First-principles data

Calculations on gaseous Cr(thd)2(bipy) (from the crystal with space group Pbcn, 4 formula units per primitive cell) with rev-vdW-DF2 yield a molecular dipole moment of 0.54 D, an average Cr–O bond length of 1.956 Å and an average Cr–N bond length of 1.990 Å.

With HSE, we obtain for substitutional O on the N site near the Si3N4 surface covered with SiO2 (2.4 Å into the amorphous Si3N4 from interface 2, at a site bonded to 3 Si, Fermi level at the VBM of amorphous Si3N4, against O2 molecules and N2 molecules) (remark: one site in one model; not checked against measurements) a formation energy (q = +1) of -3.33 eV.

With PBEsol ΔSCF on HSE06 geometries, we obtain for an O atom (bonded to 2 Hf at 2.05 to 2.21 Å and 2 Zr at 2.14 to 2.83 Å; 4.9 Å from the defect's centre; 2.8 Å into the amorphous Hf0.5Zr0.5O2 from the interface) at an O vacancy (charge +2; 5.6 Å into the amorphous Hf0.5Zr0.5O2 from the interface) in a stack of amorphous SiO2 capped with amorphous Hf0.5Zr0.5O2 (remark: atoms' shifts narrowly missed their lab check; one small model of the interface; includes a wider rearrangement of the stack) an O 1s core-level shift with respect to the mean binding energy in the interior of a-Hf0.5Zr0.5O2 without the defect of 0.08 eV, an initial-state component of the O 1s binding-energy shift, referenced to the average peak position inside the pristine a-Hf0.5Zr0.5O2 of 0.06 eV and a final-state contribution to the O 1s core-level shift relative to the mean line inside defect-free amorphous Hf0.5Zr0.5O2 of 0.02 eV.

Calculations on an O atom (neighbours Zn at 1.89 Å (which has 4 O), Zn at 2.02 Å (4 O), Ga at 2.02 Å (5 O), Zn at 2.03 Å (4 O); 3.12 Å from the defect) at an O vacancy with one H 3.6 Å away (charge -1; as H on metal; the missing O was bonded to 4 Zn; the metals nearest to the vacant site are Zn at 1.6 Å, In at 1.6 Å, Zn at 1.9 Å, Zn at 3.3 Å and Zn at 3.5 Å) in amorphous In-Ga-Zn-O (In:Ga:Zn = 1:3:6) with HSE06 ΔSCF on r²SCAN geometries (remark: not checked against measurements; a learned potential made the glass; metals trap two of the electrons, and in HSE06 such forms are almost never as stable as charge +1; without the cell's charged background, about 0.2 eV higher per unit of positive charge) yield an O 1s core-level binding energy shift relative to the O average in the defect-free film of -0.40 eV.

Calculations on the ligand transfer F* + AlCl(CH3)2 → CH3* + AlFCl(CH3), which hands CH3 to a top Hf atom (originally bonded to 5 F and 3 O) on fluorinated (-111)-oriented slab of monoclinic HfO2 with 18.3 × 10¹⁴ fluorine atoms per cm² (1.31 nm^2 surface supercell) with HSE06-D3(BJ)//r²SCAN+rVV10 (remark: not checked against measurements; other bonds change too; the starting site has a lower form; the surface is metastable, as it has a lower form) yield a reaction energy from the most stable bound state found to the separated products of 2.17 eV.

Calculations on an In atom (bonded to 6 O; 3.88 Å from the defect) at interstitial H (charge +1; as a hydroxyl; nearest metals In at 2.6 Å, In at 2.8 Å, In at 2.9 Å, In at 2.9 Å and In at 3.1 Å) in In-Zn-O in the amorphous phase (In:Zn at. ratio 5:1) with r²SCAN (remark: such values missed their lab check, which had only other elements; a learned potential made the glass) yield a quadrupole coupling constant C_Q of ¹¹⁵In of 112 MHz and a quadrupolar asymmetry parameter ηQ of 0.86.

Calculations on GdScO3 (perovskite) (P-1 film in (110) orientation, strained 0% along both in-plane directions) with r²SCAN+rVV10 (remark: not checked against measurements) yield a ⟨Gd–X⟩ bond length of 2.354 Å, a minimum first-shell bond length R_min of Gd of 2.253 Å, an effective coordination number of Gd of 5.9, a greatest distance of any Gd atom from its ideal site of 0.34 Å, a ⟨Sc–X⟩ bond length of 2.092 Å and a minimum first-shell bond length R_min of Sc of 2.075 Å.

With HSE, we obtain for a lead-on-gallium substitution (Pb_Ga) in cubic ordered Ga0.25Al0.75P [P-43m, #215] (ordered phase of the alloy) a minimum Pb–P interatomic distance in charge state +1 of 2.55 Å, a Δr(Pb) from the lattice site, q = +1 of 0.00 Å, a minimum Pb–P interatomic distance in charge state -1 of 2.73 Å and a Δr(Pb) from the lattice site, q = -1 of 0.03 Å.

With r²SCAN, we obtain for Zn_i migration in trigonal Ta2N (tantalum heminitride) [P-31m, #162] (remark: not checked against measurements) a migration barrier within the (001) plane of 1.50 eV, an activation energy for migration in three dimensions of 2.94 eV, a highest saddle-point energy along the Zn diffusion path relative to bulk Zn of 7.02 eV, a relative energy of the true interstitial configuration, referenced to the most stable configuration with the atom on a host site of 0.03 eV and a migration barrier for purely interstitial diffusion, without occupying a host lattice site of 1.47 eV.

With HSE06-D3//r²SCAN+rVV10, we obtain for NF3 on fluorinated β-phase Ga2O3(010) with terminal and bridging F densities of 2.9 and 8.7 nm⁻² (0.73 intact molecules per nm²) (remark: not checked against measurements; the surface is metastable, as it has a lower form) an adsorption energy, defined as E(adsorbate/surface) − E(surface) − E(free adsorbate) of -0.37 eV.

With r²SCAN, we obtain for an In atom (neighbours O at 2.16, 2.20, 2.21, 2.22 and 2.49 Å; H at 1.81 Å; nearest metal Ga at 3.02 Å; 1.81 Å from the defect) at an O vacancy with one H 2.1 Å away (charge -1; as H on metal; the missing O was bonded to 1 In and 2 Ga; the metals nearest to the vacant site are Ga at 1.6 Å, Ga at 1.6 Å, In at 2.3 Å, Ga at 3.5 Å and Ga at 3.8 Å) in amorphous In-Ga-Zn oxide (In:Ga:Zn = 2:3:1) (remark: not checked against measurements; a learned potential made the glass; metals trap two of the electrons, and in HSE06 such forms are almost never as stable as charge +1; without the cell's charged background, about 0.2 eV higher per unit of positive charge; with the core hole its sign may differ) an In 1s binding energy shift without final-state effects, relative to the In average in the defect-free film of 0.31 eV and an initial-state ΔBE(In 1s) vs. the same atom without the defect of -0.30 eV.

Calculations on tetragonal MgF2 (magnesium difluoride) [P42/mnm, #136] (rutile-type, tension parallel to [100] (other stress components fully relaxed)) with r²SCAN yield an ε_trans along [010] at ε_axial = +1% of -0.6 %, an ε_trans along [010] at ε_axial = +2.5% of -1.5 %, an ε_trans along [010] at ε_axial = +5% of -3.0 %, an ε_trans along [010] at ε_axial = +7.5% of -4.4 %, an ε_trans along [010] at ε_axial = +10% of -5.7 % and an ε_trans along [010] at ε_axial = +12.5% of -7.0 %.

Calculations on CH3C* → CH3* + C* on Si/Ti-terminated Ti5Si3(0001) with harmonic transition-state theory on r²SCAN+rVV10//rev-vdW-DF2 (remark: the same calculation in rev-vdW-DF2 missed its lab check on barriers; run without spin, with rev-vdW-DF2's change with spin added; the program warned about an electronic state; the barrier may be far too high, as the top wasn't joined to the reactant; no saddle, as the path falls straight to the products) yield a base-10 logarithm of the forward reaction rate constant in s⁻¹ at 200 °C of 2.3, a base-10 logarithm of the forward reaction rate constant in s⁻¹ at 300 °C of 4.0 and a base-10 logarithm of the forward reaction rate constant in s⁻¹ at 400 °C of 5.2.

Calculations on the reaction IrCl(CO)3* → Ir(CO)3* + Cl* on Ir(111) precovered with 5.8 NH per nm² (1.03 nm² cell) with rev-vdW-DF2 (remark: this method missed its lab check on clean surfaces' barriers; a bond is so stretched that an adsorbate may be little more than its pieces; the layer rearranges into a higher form than its reference, and a lower one may exist; the saddle has no imaginary mode on a rigid slab) yield an energy barrier for the surface reaction from the adsorbed initial state of 0.38 eV.

With PBEsol on r²SCAN+rVV10 geometries, we obtain for a short-circuited Pt(111)/Hf0.5Zr0.5O2(111)/Pt(111) capacitor with the film in the ferroelectric Pca2_1 phase (ferroelectric: ordered alloy, 10 cation layers, single domain, electrodes: FCC Pt strained to the ferroelectric, interfaces: abrupt, polarization reference: cubic fluorite) (remark: the same calculation in r2SCAN+rVV10 missed its lab check; an electrode reconstructed; includes any change in the interface's bonding) a Φn(P away from electrode) − Φn(P toward electrode) of 0.02 eV.

With rev-vdW-DF2, we obtain for the elementary step CH3NC(CH3)NCH2* + O* → CH3NC(CH3)NCH* + OH* on Cu(111) a C-H bond length in the transition state (breaking bond) of 1.34 Å, a TS H···O distance (bond formation) of 1.29 Å, a transition-state imaginary-mode wavenumber with immobile slab atoms, sign dropped of 1309 cm⁻¹, a q_ads(TS), net Bader charge of -1.15 e and a ZPVE correction to the forward barrier height of -0.14 eV.